DFT results

Formula & Space group & Case & Method & Remark & Result \\
\hline
orthorhombic Cu$_{2}$GaNi$_{3}$ & Cmmm, orthorhombic & (100)-oriented surface, 7.3 Å thin film & HSE & doubtful: it includes the strain energy of another functional's geometry & surface energy γ 1.78 J/m2 \\
tetragonal MgP$_{2}$Pd$_{5}$Sr & P4/mmm, tetragonal & Mg$_{P}^{0}$, 36-atom supercell, elemental reference states & GGA-PBEsol & - & E$_{form}$ 1.73 eV \\